At the PET-OMAD-S+D3(BJ) (machine-learned potential) level, InSnTe (R3̄m) shows a ΔE_f of -0.1 eV atom⁻¹.
At the DFT-PBEsol level, AuBiOS (Cmme) shows a ΔE_f of -0.7 eV atom⁻¹.
At the DFT-HSE06 level, CaTe₃O₈ (C2/c) shows a ΔE_f of -1.4 eV atom⁻¹.
At the DFT-PBEsol level, MgCd₂ZnTe₄ (Cm) shows a ΔE_f of -0.5 eV atom⁻¹.
According to DFT-PBEsol, Hf₂Co₆B (Fm3̄m) has a ΔE_f of -0.5 eV atom⁻¹.
According to DFT-PBEsol, Sc₅SiS₅ (C2/m) has a ΔE_f of -1.8 eV atom⁻¹.
According to DFT-HSE06, LaPdGa₂Si (Imm2) (remark: doubtful: it includes the strain energy of another functional's geometry) has a ΔE_f of -0.9 eV atom⁻¹.
At the DFT-PBEsol level, K₅RbBr₆ (Cm) shows a ΔE_f of -1.8 eV atom⁻¹.
According to LAK, TiTa₄C₄ (I4/m) (remark: doubtful: it includes the strain energy of another functional's geometry) has a ΔE_f of -0.7 eV atom⁻¹.
According to DFT-PBEsol, Pt₃ZnPb₂ (Cmcm) has a ΔE_f of -0.2 eV atom⁻¹.
At the rVV10 level, Tl₃Al₃Se₄Te₂ (Cm) shows a ΔE_f of -0.3 eV atom⁻¹.
According to DFT-PBEsol, In₃Al₂N₂P₃ (Imm2) has a ΔE_f of -0.2 eV atom⁻¹.
At the DFT-r2SCAN level, Zr6C2N (P42/mnm) shows a ΔE_f of -1.0 eV atom⁻¹.
According to DFT (LDA), Zr4Co (Ibam) (remark: doubtful: it includes the strain energy of another functional's geometry) has a ΔE_f of -0.1 eV atom⁻¹.
According to PET-OMAD-S (machine-learned potential), SrInClBr₂ (P2₁/m) has a ΔE_f of -1.7 eV atom⁻¹.
According to r2SCAN+SOC, a sheet of Pd5BiSe2 (I4/mmm) (1 layer) (remark: doubtful: it includes the strain energy of another functional's geometry) has a ΔE_f of -0.2 eV atom⁻¹.